Computed values

Calculations on a HfNbIn(110) slab (space group #107) (7.5 Å film) with PBEsol yield a computed band gap Eg of 0.00 eV.
With LDA, we obtain for Tl2TaNbO2Br8 (space group P1) a computed band gap Eg of 1.04 eV.
Calculations on a CoNi2Se4(010) slab (space group #12) (3.6 Å film) with HSE06 yield a computed band gap Eg of 0.00 eV.
With HISS, we obtain for the (100) surface of Pd8SbSe2 (space group C2/m) (13.9 Å film) a computed band gap Eg of 0.00 eV.
With HSE06, we obtain for Hf2Zr7 (space group #189) a computed band gap Eg of 0.00 eV.
Calculations on BaAcO2I (space group I4mm) with HSE06 yield a computed band gap Eg of 4.41 eV.
With PBEsol+DMFT, we obtain for a TiZn6(0001) slab (space group #166) (6.9 Å film) a computed band gap Eg of 0.00 eV.
Calculations on a SrPdIn(10-10) slab (space group #189) (19.6 Å film) with HISS yield a computed band gap Eg of 0.00 eV.